Simulation summary

Crystal; Space group; Functional; Elastic constant (C11) [GPa]; Elastic constant (C12) [GPa]; Elastic constant (C13) [GPa]; Elastic constant (C22) [GPa]; Elastic constant (C23) [GPa]; Elastic constant (C33) [GPa]
Ni3Pt; Pmmm; DFT-r2SCAN; 343; 173; 165; 283; 187; 337
Sr3NiGa3; C2/m; DFT-r2SCAN; 45.5; 24.2; 28.1; 50.6; 35.9; 68.6